DFT results

Dy₄TiS₆ in C2/m by r2SCAN (remark: 4f moments left out) => largest atomic moment 1.42 μB, magnetisation 0.09 T, size of the spin polarisation at Fermi level 12 %, lead of parallel spins over the best other order 15 meV per magnetic atom
HfZrO4 in P-4m2 by PBEsol => density 8.38 g/cm³
TcOs3 in P63/mmc by r2SCAN => density 19.77 g/cm³, energy above competing phases -13 meV/atom, cohesive energy 7.74 eV/atom, states at Fermi level 0.64 per eV per atom
Nb₂CS MAX phase by time-dependent LDA => main peak of electron energy loss by TDDFT 23.6 eV
TlIn₃I₃Br in Pm by r²SCAN+rVV10 => net magnetic moment 0.00 μB per atom
LiNi₂Ga₃ in P3̄m1 by PBEsol => mean linear thermal expansion at 300 K in the full quasi-harmonic approximation by PBEsol 21.8 10⁻⁶/K, share of the other modes' expansion at 300 K that stiffening modes cancel, by PBEsol 0.0 %, product of the bulk modulus at 0 K and the squared mean linear expansion at 300 K by PBEsol 44.0 J/(m³ K²)
NaBaOsH₇ in C222₁ by PBEsol => net magnetic moment 0.00 μB per atom
KCu3Se3 in Pm-3n by r²SCAN+rVV10 => formation energy -0.49 eV per atom
CsRb₂Ag₃Sb₂ in R3m, element: Rb by r²SCAN, harmonic => lowest optical phonon at Γ (negative if imaginary) by r2SCAN 33 cm⁻¹, highest phonon at Γ without the LO shift by r2SCAN 195 cm⁻¹, lowest phonon among the waves that double the cell (negative if imaginary) by r2SCAN 17 cm⁻¹, most imaginary phonon (negative, or 0 if there is none) by r2SCAN 0 cm⁻¹, top of the phonon spectrum by r2SCAN 200 cm⁻¹, mean phonon frequency by r2SCAN 75 cm⁻¹
half-Heusler HfIrSb by r2SCAN => volume 20.8 Å³ per atom
ScTaS4 in P2 by r2SCAN => density 4.35 g/cm³
ScCoC in P42/mmc by r2SCAN => largest atomic moment 1.24 μB, magnetisation 0.00 T, size of the spin polarisation at Fermi level 0.0 %, lead of parallel spins over the best other order -46.2 meV per magnetic atom